| Compound | Symmetry | Case | Method | Remark | Result |
|---|---|---|---|---|---|
| CaNiO3 (100) | I4/mcm, #140 | 5.0 Å slab | hybrid DFT (HSE06) | - | ionization energy 6.11 eV |
| Hf2TaRu (110) | P4/mmm, #123 | 4.5 Å slab | DFT (r2SCAN) | - | calculated band gap 0.00 eV |
| Nb2VO6 | P42/mnm, #136 | neutral Vac_O center (site 2 of 2), supercell size: 36 atoms | DFT (r2SCAN) | not the ground state | density of states within about 0.4 eV of the Fermi level 0.289 states/eV per atom; spin polarisation near the Fermi level 45.37 %; net spin moment of the cell 8.189 μB; largest spin moment on one atom 1.889 μB |
| Sr2Cu4SnGe3 | P-4m2, #115 | neutral V_Sr center, supercell size: 30 atoms | hybrid DFT (HSE06) | - | density of states within about 0.4 eV of the Fermi level 0.375 states/eV per atom |
| Pd6CuAl2 | Fmmm | (001) surface, 12.1 Å film | HSE03 | doubtful: it includes the strain energy of another functional's geometry | surface energy 1.51 J/m2 |
| Li4NpO5 | I4/m | - | DFT (r2SCAN) | doubtful | calculated widest gap near the Fermi level 1.913 eV |
| KBaMo6Te6 | P-6 | - | r²SCAN-L | - | energy of mixing from BaMo3Te3 and KMo3Te3 in the P63/m structure -5.957 meV/atom |
| WTiO4 (110) | I41md, #109 | 11.9 Å slab | HSE12 | - | density of states within about 0.2 eV of the Fermi level 0.239 states/eV per atom |
| rock-salt burnt lime | - | Au_Ca center, sublattice concentration 1/16 | hybrid DFT (HSE06) | doubtful: it includes the strain energy of another functional's geometry | substitution energy 7.66 eV |
| YLuCu4O8 | I-4, #82 | - | DFT-PBEsol | - | density of states within about 0.4 eV of the Fermi level 0.399 states/eV per atom; spin polarisation near the Fermi level 25.69 %; largest spin moment on one atom 0.228 μB; energy of mixing from YCu2O4 and LuCu2O4 in the I41/a structure 0.197 meV/atom |
| Pd8AuSn2 | C2/m | (100) surface, 13.3 Å film | DFT-PBEsol | - | surface energy 1.49 J/m2 |
| Cu2CoSiO5 | C2/m, #12 | Fe_Co center, sublattice concentration 1/4 | r²SCAN+rVV10 | - | net spin moment of the cell 21 μB; largest spin moment on one atom 3.847 μB |
| MgTl2CoF6 | Fm-3m, #225 | - | PBEsol+DMFT | - | largest lasting moment of a d shell in the paramagnet 2.929 μB; largest instantaneous moment of a d shell 2.941 μB |
| Ta6C3N | R3, #146 | Ge_C center (site 3 of 3), sublattice concentration 1/12 | r²SCAN+SOC | - | density of states within about 0.4 eV of the Fermi level 0.357 states/eV per atom |
| Sc5NiAg4 | - | slab model of the (110) surface, ≈9-Å-thick layer with the outermost Ag substituted by Cu, indices in the ordered crystal's lattice basis | DFT (r2SCAN) | - | density of states within about 0.2 eV of the Fermi level 0.899 states/eV per atom |
| tetragonal iron disilicide | - | Sc_Fe center, sublattice concentration 1/8 | BEEF-vdW | - | density of states within about 0.4 eV of the Fermi level 0.478 states/eV per atom; spin polarisation near the Fermi level 18.95 %; net spin moment of the cell 2.977 μB; largest spin moment on one atom 0.530 μB |